First-principles data

Crystal  Symmetry  Case  Theory  Remark  Result
InGaSe2  -  sheet  DFT-PBEsol  -  lowest zone-center optical phonon frequency (negative if imaginary) 44.16 cm-1
SnPbGe$_3$SiN$_8$  Pm  -  DFT-PBE  doubtful  directionally averaged hole effective mass (harmonic mean) 1.507 m_e
MgZnI$_4$  I4$_1$/amd  -  PET-MAD-S 1.6 (machine-learned potential)  -  formation energy from the elements -0.5 eV per atom
BiPd  P6$_3$/mmc  -  RPBE  -  N(E) within ~0.2 eV of E$_F$ 0.472 states/eV per atom; avg. Fermi velocity v$_F$ 8.636 10⁵ m/s